Computed values

We ran PBEsol on MnP-type NiSi (Pnma, no. 62) (remark: not checked against measurements) and found that its specific Sharvin conductance, (111) plane is 0.612 ×10¹⁵ S/m² and its orientation-averaged ballistic conductance per unit area is 0.596 ×10¹⁵ S/m².
When Hf₂Si (I4/mcm, no. 140) (r2SCAN structure) is calculated with r²SCAN + spin-orbit coupling, the specific Sharvin conductance, (001) plane is 0.491 ×10¹⁵ S/m², the specific Sharvin conductance, (100) plane is 0.269 ×10¹⁵ S/m², the specific Sharvin conductance, (110) plane is 0.265 ×10¹⁵ S/m², the specific Sharvin conductance, (101) plane is 0.434 ×10¹⁵ S/m² and the specific Sharvin conductance, (111) plane is 0.397 ×10¹⁵ S/m².
When TlS (R3̄m, no. 166) (r2SCAN structure) is calculated with r²SCAN + spin-orbit coupling (remark: without dispersion, so weakly bound layers or chains may lie too far apart; its Fermi surface is small, so slight doping could change this greatly; it has a gap, or nearly one, in some functional, so may be no metal), the specific Sharvin conductance, (0001) plane is 0.0406 ×10¹⁵ S/m², the specific Sharvin conductance, (101̄0) plane is 0.0181 ×10¹⁵ S/m², the specific Sharvin conductance, (112̄0) plane is 0.0178 ×10¹⁵ S/m² and the specific Sharvin conductance, (101̄1) plane is 0.0187 ×10¹⁵ S/m².
We ran LAK on KCu4Se3 (P4/mmm) (r2SCAN structure) and found that its specific Sharvin conductance, (001) plane is 0.107 ×10¹⁵ S/m², its specific Sharvin conductance, (100) plane is 0.283 ×10¹⁵ S/m², its specific Sharvin conductance, (110) plane is 0.268 ×10¹⁵ S/m², its specific Sharvin conductance, (101) plane is 0.270 ×10¹⁵ S/m² and its specific Sharvin conductance, (111) plane is 0.261 ×10¹⁵ S/m².
We ran RPBE on InNi₂Sc (Fm3̄m, no. 225) (remark: not checked against measurements) and found that its specific Sharvin conductance, (001) plane is 0.722 ×10¹⁵ S/m², its specific Sharvin conductance, (110) plane is 0.794 ×10¹⁵ S/m², its specific Sharvin conductance, (111) plane is 0.847 ×10¹⁵ S/m² and its orientation-averaged ballistic conductance per unit area is 0.790 ×10¹⁵ S/m².
We ran r²SCAN + spin-orbit coupling on YNiGa4 (Cmcm) (r2SCAN structure, axes a < c < b) and found that its specific Sharvin conductance, (111) plane is 0.513 ×10¹⁵ S/m².
We ran r²SCAN on Ba₃Li₄Sb₄ (Immm, no. 71) (r2SCAN structure, axes a < b < c) (remark: without dispersion, so weakly bound layers or chains may lie too far apart; its Fermi surface is small, so slight doping could change this greatly; it has a gap, or nearly one, in some functional, so may be no metal) and found that its specific Sharvin conductance, (001) plane is 0.00352 ×10¹⁵ S/m², its specific Sharvin conductance, (100) plane is 0.0149 ×10¹⁵ S/m², its specific Sharvin conductance, (010) plane is 0.0249 ×10¹⁵ S/m², its specific Sharvin conductance, (110) plane is 0.0188 ×10¹⁵ S/m², its specific Sharvin conductance, (101) plane is 0.0143 ×10¹⁵ S/m² and its specific Sharvin conductance, (011) plane is 0.0226 ×10¹⁵ S/m².
When SnPtSr (Pnma, no. 62) (r2SCAN structure, axes b < a < c) is calculated with PBEsol, the specific Sharvin conductance, (001) plane is 0.315 ×10¹⁵ S/m², the specific Sharvin conductance, (100) plane is 0.261 ×10¹⁵ S/m², the specific Sharvin conductance, (010) plane is 0.350 ×10¹⁵ S/m², the specific Sharvin conductance, (110) plane is 0.330 ×10¹⁵ S/m², the specific Sharvin conductance, (101) plane is 0.303 ×10¹⁵ S/m² and the specific Sharvin conductance, (011) plane is 0.354 ×10¹⁵ S/m².